Simulation summary

Rh2Si (Pnma), Co2Si structure with b < a < c, under uniaxial tensile stress in the [100] direction / DFT-r2SCAN / bond length d of the most stretched Rh–Rh pair at a tensile strain of 0% 2.847 Å / bond length d of the most stretched Rh–Rh pair at a tensile strain of 1% 2.880 Å / bond length d of the most stretched Rh–Rh pair at a tensile strain of 2.5% 2.929 Å / bond length d of the most stretched Rh–Rh pair at a tensile strain of 5% 3.015 Å / bond length d of the most stretched Rh–Rh pair at a tensile strain of 7.5% 3.103 Å / bond length d of the most stretched Rh–Rh pair at a tensile strain of 10% 3.190 Å